Computed values

## Mn<sub>4</sub>Co<sub>2</sub>GaSi (P-4m2), under biaxial strain of +2.4% in the (001) plane, other dimensions fixed
r2SCAN results
remark: doubtful: the run may have ended in a false, metastable or unconverged electronic or spin state
total magnetic moment per atom: 1.9 μ_B/atom